Q: What does r²SCAN+rVV10 give for a shorted capacitor of tetragonal (P42/nmc) ZrO2 (100) between Ru(0001) electrodes (8 cation planes thick, clamped to the polar phase's lattice, pseudocubic indices, fourfold axis in the plane along the polar phase's long axis, hcp Ru strained to fit the film, abrupt single-domain model, planes counted from an interface, mean of both sides) (remark: not checked against measurements; the electrode is strained by up to 5.5%; the film's middle turned polar)?
A: The mean cation Bader charge in cation plane 1 is 2.50 e, the mean cation Bader charge in cation plane 2 is 2.68 e, the mean cation Bader charge in cation plane 3 is 2.68 e and the mean cation Bader charge in cation plane 4 is 2.68 e.